compound  symmetry  functional  DOS at the Fermi level (SOC included) [per eV per atom]
hexagonal YPtIn  P6̄2m  r²SCAN  0.69